protonolysis reaction Ni(OH)Cl(g) + H2O(g) → Ni(OH)2(g) + HCl(g) by ωB97X-D3(BJ) → Ni-O distance (new bond in the first product) 1.73 Å, Ni-O Mayer bond order (new bond in the first product) 1.05, Hirshfeld charge on the Ni in the first product 0.48 e, H-Cl distance (new bond in the second product) 1.28 Å, H-Cl Mayer bond order (new bond in the second product) 0.99
gas-phase ligand-exchange reaction Ni(acac)2 + SiCl4 → Ni(acac)Cl + SiCl3OC(CH3)(CHC(CH3)(O)), acac: acetylacetonate by ωB97X-D3(BJ) (remark: a ground state's spin is unsure) → Ni-O distance (reacting bond in the first reactant) 1.93 Å, Ni-O Mayer bond order (reacting bond in the first reactant) 1.03, Hirshfeld charge on the Ni in the first reactant 0.42 e